DFT results

monoclinic BST50 (BaSrTi2O6) (space group Cm, #8), N_O (site 4 of 4), x_N = 16.7% | HSE06 | calculated energy gap between occupied and unoccupied states 0.000 eV | total spin magnetic moment of the cell 1 μ_B | largest on-site spin moment 0.578 μ_B
trigonal S5 Se1 Sn3 (space group P3m1, #156), neutral Sn_i, supercell size: 36 atoms | PBE+D3(BJ) | calculated energy gap between occupied and unoccupied states 0.000 eV
tetragonal copper zinc germanium selenide (Cu2ZnGeSe4) (space group I-4, #82) | LDA | calculated energy gap between occupied and unoccupied states 0.025 eV
triclinic S1 Sb4 Te5 (space group P1, #1) | PBE+D3(BJ) | calculated energy gap between occupied and unoccupied states 0.130 eV
trigonal C6 Si5 Sn1 (space group P3m1, #156), N_C (site 6 of 6), on 1 of 24 sublattice sites | HSE06 | calculated energy gap between occupied and unoccupied states 0.000 eV
Si5GeSn4 (space group Cm) | PBEsol | calculated energy gap between occupied and unoccupied states 0.000 eV
trigonal Ge2 Se1 Sn4 Te5 (space group P3m1, #156), neutral Ge_Te (site 1 of 5), supercell size: 36 atoms | PBEsol | calculated energy gap between occupied and unoccupied states 0.000 eV
tetragonal I1 O2 Sb1 Th2 (space group P4mm, #99), Cl_I, on 1 of 4 sublattice sites | AM05 | calculated energy gap between occupied and unoccupied states 0.000 eV
monoclinic N8 Sc7 Y1 (space group P2/m, #10) | PBE | calculated energy gap between occupied and unoccupied states 0.019 eV
orthorhombic Cu1 Ga1 S1 Te1 (space group I2_12_12_1, #24) | PBE+D3(BJ) | calculated energy gap between occupied and unoccupied states 0.200 eV
tetragonal Ge1 Si14 Sn1 (space group P-42m, #111), neutral Sn_i, supercell size: 32 atoms | PBEsol | calculated energy gap between occupied and unoccupied states 0.000 eV
trigonal As1 Ga1 In2 Sb2 (space group P3m1, #156) | HSE06 | calculated energy gap between occupied and unoccupied states 0.105 eV